At the r²SCAN level, a neutral C interstitial in La9In3N2 [P-3m1] (28-atom cell) shows a density of states within about 0.4 eV of the Fermi level of 0.645 states/eV per atom.